rev-vdW-DF2//r2SCAN+rVV10 run on atomic Cl adsorbed on aminated monoclinic HfO2(001), with 3.8 bridging NH2 and 3.8 bridging OH per nm², coverage 0.95 per nm² (remark: not checked against measurements; the surface is metastable, as it has a lower form) finished: ΔE_ads (negative means binding) = -1.52 eV, E(adsorbate/surface) − E(surface) − ½E(Cl2) = -0.10 eV
ωB97M-V//r2SCAN+rVV10 run on HNEt2 adsorbed on amorphous Al2O3 with 7.2 OH per nm², 0.90 intact molecules per nm² (remark: not checked against measurements; one small patch, and a learned potential made the glass; the surface is metastable, as it has a lower form) finished: ΔE_ads (negative means binding) = -1.54 eV
rev-vdW-DF2//r2SCAN+rVV10 run on atomic F adsorbed on Si0.5Ge0.5(100)-(2×1), with one H on each dimer atom, coverage 0.82 per nm² (remark: not checked against measurements; one random arrangement of the alloy; a bond of the surface opens) finished: ΔE_ads (negative means binding) = -4.08 eV, E(adsorbate/surface) − E(surface) − ½E(F2) = -2.90 eV
RPBE//rev-vdW-DF2 run on CH3OH adsorbed on Rh(111) (remark: the same calculation in rev-vdW-DF2 missed its lab check) finished: binding energy to the surface (negative if bound) = -0.03 eV, energy of formation from CH4(g), H2O(g) and H2(g) = 1.26 eV
rev-vdW-DF2//r2SCAN+rVV10 run on NH3 on 1 ML H-capped Ge(111) (one H atop each top Ge), 0.80 intact molecules per nm² (remark: not checked against measurements) finished: ΔE_ads (negative means binding) = -0.13 eV
HSE06-D3//r2SCAN+rVV10 run on Mo(CO)6 on OH/H-terminated Si(100)-(2×1), one of each per dimer, with the OH groups all on one side of the dimer row, 0.85 intact molecules per nm² (remark: not checked against measurements) finished: ΔE_ads (negative means binding) = -0.56 eV
rev-vdW-DF2 run on Ru(EtCp)2 adsorbed on bare Ni(111), 1.20 intact molecules per nm² (remark: the same calculation in r2SCAN+rVV10 missed its lab check; partly dissociated, with a bond stretched by over 18%) finished: ΔE_ads (negative means binding) = -1.39 eV
ωB97M-V//r2SCAN+rVV10 run on AlMe2Cl adsorbed on bare rutile GeO2(110), 0.93 intact molecules per nm² (remark: not checked against measurements; depends on the slab's thickness; counts from the monomer, though the vapour can be largely dimers; at best metastable, as a reacted form is lower in r2SCAN+rVV10) finished: ΔE_ads (negative means binding) = -2.43 eV
optB88-vdW//rev-vdW-DF2 run on MoO2I2 on B-precovered Mo(110) (23.2 B/nm²), in-plane cell area 1.12 nm² (remark: the same calculation in rev-vdW-DF2 missed its lab check on clean surfaces) finished: binding energy to the surface (negative if bound) = -1.72 eV
rev-vdW-DF2 run on SiH2(NEt2)2 adsorbed on bare Cu(111), 0.67 intact molecules per nm² (remark: the same calculation in r2SCAN+rVV10 missed its lab check) finished: ΔE_ads (negative means binding) = -1.30 eV
optB88-vdW//rev-vdW-DF2 run on adsorbed HF on Al/Co-terminated CoAl(110) (remark: the same calculation in rev-vdW-DF2 missed its lab check) finished: binding energy to the surface (negative if bound) = -0.26 eV
RPBE-D3//r2SCAN+rVV10 run on AlCl adsorbed on hydroxylated α-cristobalite SiO2(101) with 4.9 single Si–OH groups per nm², 0.61 intact molecules per nm² (remark: the same calculation in r2SCAN+rVV10 missed its lab check; at best metastable, as a reacted form is lower in r2SCAN+rVV10) finished: ΔE_ads (negative means binding) = -0.51 eV
r2SCAN+rVV10//rev-vdW-DF2 run on CH3NC(CH3)NCH2 on Al/Sc-terminated Al3Sc(111) in the presence of preadsorbed nitrogen (12.1 × 10¹⁴ atoms/cm²), in-plane cell area 1.16 nm² (remark: the same calculation in rev-vdW-DF2 missed its lab check on clean surfaces; the surface itself rearranges; the layer has a lower arrangement that the search missed; may include a further rebuilding of the surface) finished: binding energy to the surface (negative if bound) = -4.85 eV, ΔΔE_ads vs. clean surface (positive = weaker binding) = -1.53 eV
vdW-DF2 run on MoCl5 on the 0.25 ML fcc-O (2×2) precovered Ir(111) surface, 0.98 intact molecules per nm² (remark: not checked against measurements; at best metastable, as a reacted form is lower in r2SCAN+rVV10; a bond of the surface opens) finished: ΔE_ads (negative means binding) = -2.38 eV
vdW-DF2 run on SiH3(NiPr2) adsorbed on bare RuAl(110), coverage 1.00 per nm², intact (remark: the same calculation in r2SCAN+rVV10 missed its lab check; at best metastable, as a reacted form is lower in r2SCAN+rVV10) finished: ΔE_ads (negative means binding) = -0.60 eV
HSE06-D3//r2SCAN+rVV10 run on Hf(NMe2)4 adsorbed on bare MgO(100), 0.71 intact molecules per nm² (remark: not checked against measurements) finished: ΔE_ads (negative means binding) = -2.34 eV
rev-vdW-DF2 run on atomic H adsorbed on TiN(111), with a full layer of O in the places of the next N, 1.08/nm² coverage (remark: not checked against measurements; an idealized termination) finished: ΔE_ads (negative means binding) = -2.49 eV, E(adsorbate/surface) − E(surface) − ½E(H2) = -0.06 eV
r2SCAN+rVV10 run on AlMe3 adsorbed on GaN(10-10), with one F on each top Ga and one H on each top N, 1.01 intact molecules per nm² (remark: not checked against measurements; counts from the monomer, though the vapour can be largely dimers; at best metastable, as a reacted form is lower in r2SCAN+rVV10) finished: ΔE_ads (negative means binding) = -1.14 eV
rev-vdW-DF2 run on SiO adsorbed on Si-terminated tetragonal WSi2(112) (remark: this method missed its lab check) finished: binding energy to the surface (negative if bound) = -2.45 eV, energy of formation from H2O(g), SiH4(g) and H2(g) = -1.14 eV
ωB97M-V//r2SCAN+rVV10 run on HfCp(NMe2)3 adsorbed on a free monolayer of h-BN, 0.74 intact molecules per nm² (remark: not checked against measurements) finished: ΔE_ads (negative means binding) = -0.81 eV
ωB97M-V//r2SCAN+rVV10 run on HfCl4 adsorbed on fluorinated hexagonal La2O3(0001), with 15.0 F per nm², 0.83 intact molecules per nm² (remark: not checked against measurements; one of several forms of this termination; the surface is metastable, as it has a lower form; a bond of the surface opens) finished: ΔE_ads (negative means binding) = -2.27 eV
vdW-DF2 run on adsorbed BF3 on bare Ru(0001), 0.99 intact molecules per nm² (remark: the same calculation in r2SCAN+rVV10 missed its lab check) finished: ΔE_ads (negative means binding) = -0.20 eV
r2SCAN+rVV10//rev-vdW-DF2 run on TaI4 adsorbed on the Si-terminated TaSi2(10-12) surface (remark: the same calculation in rev-vdW-DF2 missed its lab check) finished: binding energy to the surface (negative if bound) = -3.83 eV, formation energy, ΔE_form, using solid Ta, HI gas and H2 gas as references = -6.18 eV
r2SCAN+rVV10 run on O2 on rutile TiO2(110) with a chlorinated surface of 2.6 terminal and 2.6 bridging Cl per nm², 0.87 intact molecules per nm² (remark: not checked against measurements; depends on the slab's thickness) finished: ΔE_ads (negative means binding) = -0.24 eV